| formula | case | functional | remark | result |
|---|---|---|---|---|
| a free-standing (001) film of 6 cation layers cut from polar orthorhombic (Pca21) HfO2 | polar axis c, with 3 H2O taken up on each face per 26 Å² cell, faces named by its polarization as cut | one-shot HSE06 on r²SCAN+rVV10 orbitals and geometries | not checked against measurements; the film left that phase as it relaxed, and what it became depends on the search; some molecules are loosely bound and turn easily; sensitive to the arrangement of H; the k-mesh can miss a band edge | ionization energy I at the face with positive polarization charge 7.07 eV; ionization energy (IE) at the face with negative polarization charge 8.35 eV; electron affinity E_vac − EC on the side with positive bound polarization charge 1.22 eV; electron affinity (negative polarization face) 2.50 eV; computed band-gap energy (counting any surface states) 5.85 eV |
| polar o-phase (Pca21) Hf0.5Zr0.5O2 (101) film with 8 layers of metal ions and vacuum on both sides | polar axis along c, alternating Hf and Zr planes, 2 H2O adsorbed on each surface and 1 H⁺ transferred from the positive to the negative surface per 37 Å² cell | one-shot HSE06 on r²SCAN+rVV10 orbitals and geometries | this method missed its lab check; sensitive to the arrangement of H; the k-mesh can miss a band edge | IE from the bulk valence band edge (P⁺ face) 7.53 eV; ionization energy from the bulk VBM at the negative polar surface 6.26 eV |
| a free-standing (011) film of 6 cation layers cut from polar orthorhombic (Pca21) ZrO2 | polar axis c, with 1 × (F⁻ added on the positive face and O replaced by F on the negative face) per 38 Å² cell | r²SCAN+rVV10 | not checked against measurements; the k-mesh can miss a band edge | ionization energy I at the face with positive polarization charge 8.16 eV; ionization energy (IE) at the face with negative polarization charge 6.30 eV; electron affinity E_vac − EC on the side with positive bound polarization charge 4.19 eV; electron affinity (negative polarization face) 2.32 eV; computed band-gap energy (counting any surface states) 3.98 eV |